Simulation summary

Within DFT (PBEsol), Pb2HfZrO6 in I4mm (biaxial ε_∥ = +1%, (110) plane) is found to have a strain energy per atom of 2.137 meV atom⁻¹ and an average in-plane normal stress (+ tensile, − compressive) of 2.619 GPa.

GeBi2Sb2Te7 in P3m1 (biaxial ε_∥ = +2%, (0001) plane) was studied in rev-vdW-DF2, where its strain energy per atom equals 5.212 meV atom⁻¹ and its average in-plane normal stress (+ tensile, − compressive) equals 1.265 GPa.

berlinite-type BPO4 (biaxial ε_∥ = +2%, (0001) plane) was studied in MACE-MPA-0 (machine-learned potential), where its strain energy per atom equals 3.906 meV atom⁻¹ and its average in-plane normal stress (+ tensile, − compressive) equals 2.987 GPa.

Within BLYP+D3(BJ), zincblende AlP in F-43m (uniaxial strain ∥ [001]: -0.75%) is found to have a strain energy per atom of 0.311 meV atom⁻¹ and an axial stress under uniaxial loading (tensile positive) of -0.655 GPa.

Within DFT (r2SCAN), Si9Ge3N16 in P1 ((100)-plane biaxial strain: -1.5%, cell clamped out of plane) is found to have a strain energy per atom of 8.516 meV atom⁻¹ and an average in-plane normal stress (+ tensile, − compressive) of -8.566 GPa.

anatase TiO2 (biaxial ε_∥ = +2%, (001) plane) was studied in DFT (PBEsol), where its strain energy per atom equals 8.092 meV atom⁻¹ and its average in-plane normal stress (+ tensile, − compressive) equals 5.818 GPa.

R8 Si (biaxial ε_∥ = +2%, (0001) plane) was studied in DFT (LDA), where its strain energy per atom equals 8.863 meV atom⁻¹ and its average in-plane normal stress (+ tensile, − compressive) equals 3.945 GPa.

Pb5SSe2Te2 in R3m (-1.2% biaxial strain in the (0001) plane) was studied in GFN1-xTB (tight binding), where its strain energy per atom equals 1.799 meV atom⁻¹ and its average in-plane normal stress (+ tensile, − compressive) equals -0.889 GPa.

SnS2 in Fd-3m (-0.8% uniaxial strain along [111]) was studied in PET-OMat-S+D3(BJ) (machine-learned potential), where its strain energy per atom equals 0.414 meV atom⁻¹ and its axial stress under uniaxial loading (tensile positive) equals -0.698 GPa.

Ba2ZrTiO6 in P4/mmm (-1% biaxial strain in the (100) plane) was studied in DFT (PBEsol), where its strain energy per atom equals 3.129 meV atom⁻¹ and its average in-plane normal stress (+ tensile, − compressive) equals -3.612 GPa.

HfSiO4 in P-6m2 (-1.5% biaxial strain in the (0001) plane) was studied in PET-OMAD-S (machine-learned potential), where its strain energy per atom equals 4.250 meV atom⁻¹ and its average in-plane normal stress (+ tensile, − compressive) equals -1.958 GPa.

Within PET-OMat-S (machine-learned potential), SrCaTiSnO6 in I-4 ((100)-plane biaxial strain: -1.5%, cell clamped out of plane) is found to have a strain energy per atom of 7.086 meV atom⁻¹ and an average in-plane normal stress (+ tensile, − compressive) of -6.220 GPa.

HfTiZr2O8 in I-42m (biaxial ε_∥ = +1.5%, (001) plane) was studied in PBEsol+U, where its strain energy per atom equals 7.628 meV atom⁻¹ and its average in-plane normal stress (+ tensile, − compressive) equals 7.331 GPa.

Ta2Nb2C3Si in R3m (uniaxial strain ∥ [0001]: +0.75%) was studied in MACE-MPA-0 (machine-learned potential), where its strain energy per atom equals 0.437 meV atom⁻¹ and its axial stress under uniaxial loading (tensile positive) equals 1.511 GPa.

Within DFT (PBE), hexagonal BaTiO3 in P6_3/mmc (uniaxial strain ∥ [1-100]: +1%) is found to have a strain energy per atom of 0.886 meV atom⁻¹ and an axial stress under uniaxial loading (tensile positive) of 2.067 GPa.

Within SevenNet-0 (machine-learned potential), a sheet of TlI (+0.5% biaxial strain in its plane) is found to have a strain energy per atom of 0.216 meV atom⁻¹ and an average in-plane stress (tensile positive) of 0.106 N/m.

Sr2HfTiO6 in P4/mmm (biaxial ε_∥ = -2.4%, (001) plane) was studied in PET-MAD-S 1.6 (machine-learned potential), where its strain energy per atom equals 20.00 meV atom⁻¹ and its average in-plane normal stress (+ tensile, − compressive) equals -10.81 GPa.

PbCdI4 in P3m1 (biaxial ε_∥ = +1.2%, (0001) plane) was studied in PET-OMAD-S+D3(BJ) (machine-learned potential), where its strain energy per atom equals 1.097 meV atom⁻¹ and its average in-plane normal stress (+ tensile, − compressive) equals 0.410 GPa.

Within PET-OMAD-S (machine-learned potential), ScInGaN3 in Cm (-1.6% biaxial strain in the (100) plane) is found to have a strain energy per atom of 5.215 meV atom⁻¹ and an average in-plane normal stress (+ tensile, − compressive) of -3.905 GPa.

Within DFT (PBEsol), Zr4O7Te in Pmm2 (uniaxial strain ∥ [010]: -1.2%) is found to have a strain energy per atom of 1.124 meV atom⁻¹ and an axial stress under uniaxial loading (tensile positive) of -2.162 GPa.

Within PET-OMat-S (machine-learned potential), o-HfO2 in Pca2_1 (biaxial ε_∥ = +1.6%, (010) plane) is found to have a strain energy per atom of 6.404 meV atom⁻¹ and an average in-plane normal stress (+ tensile, − compressive) of 5.330 GPa.

PbTiO3 in Amm2 (+2% biaxial strain in the (001) plane) was studied in MACE-MPA-0 (machine-learned potential), where its strain energy per atom equals 9.112 meV atom⁻¹ and its average in-plane normal stress (+ tensile, − compressive) equals 5.394 GPa.

Within MACE-MPA-0+D3(BJ) (machine-learned potential), NaCoO2 in Pmmn (uniaxial strain ∥ [001]: -1%) is found to have a strain energy per atom of 0.527 meV atom⁻¹ and an axial stress under uniaxial loading (tensile positive) of -1.674 GPa.

BaSrCa2Sn2 in Pmn2_1 (+5.4% shear, axes [001] and [100]) was studied in DFT (PBEsol), where its strain energy per atom equals 8.176 meV atom⁻¹ and its shearing stress (τ) equals 1.376 GPa.

Co2GeSi in P21 (+1.5% shear strain between [001] and [010]) was studied in PET-OMat-S (machine-learned potential), where its strain energy per atom equals 0.826 meV atom⁻¹ and its shearing stress (τ) equals 1.499 GPa.

Li2RhGa in F-43m (biaxial ε_∥ = -3%, (001) plane) was studied in DFT (PBEsol) (remark: doubtful), where its strain energy per atom equals 7.221 meV atom⁻¹.

Within DFT (PBEsol), CsRbFe4As4 in Cmmm (biaxial ε_∥ = -2.4%, (100) plane) (remark: doubtful: it includes the strain energy of another functional's geometry) is found to have a strain energy per atom of -3.988 meV atom⁻¹.

Within EAM (force field), NiCu7 in C2/m ((001)-plane biaxial strain: +2.4%, cell clamped out of plane) is found to have a strain energy per atom of 13.88 meV atom⁻¹ and an average in-plane normal stress (+ tensile, − compressive) of 7.591 GPa.

CdO in F-43m (-2% biaxial strain in the (110) plane) was studied in MACE-MPA-0 (machine-learned potential), where its strain energy per atom equals 4.302 meV atom⁻¹ and its average in-plane normal stress (+ tensile, − compressive) equals -1.937 GPa.

Within PET-OMAD-S (machine-learned potential), Li2TaNbO6 in R-3 (biaxial ε_∥ = +1.2%, (0001) plane) is found to have a strain energy per atom of 1.945 meV atom⁻¹ and an average in-plane normal stress (+ tensile, − compressive) of 2.520 GPa.

TlGaSeTe in Fmmm (uniaxial strain ∥ [100]: -1%) was studied in PET-OMat-S (machine-learned potential), where its strain energy per atom equals 0.580 meV atom⁻¹ and its axial stress under uniaxial loading (tensile positive) equals -0.613 GPa.

Within DFT (PBE), Sc3AlO6 in Cm (uniaxial strain ∥ [010]: +0.8%) is found to have a strain energy per atom of 0.515 meV atom⁻¹ and an axial stress under uniaxial loading (tensile positive) of 2.033 GPa.